Computed values

At the DFT (PBE) level, beta-Sn (I41/amd) shows a density of states within about 0.2 eV of the Fermi level of 0.505 states/eV per atom, a mean Fermi velocity of 12.31 10⁵ m/s, a Drude plasma energy (mean over directions) of 8.845 eV, a Drude plasma energy (in the basal plane) of 9.150 eV, a Drude plasma energy (along c) of 8.201 eV and a resistivity times mean free path, ρλ (mean over directions) of 8.512 10⁻¹⁶ Ω m². At the DFT (PBE) level, Ni4AgZn5 (P4/mmm) (-1.5% uniaxial strain along [110]) shows a calculated band gap of 0.00 eV.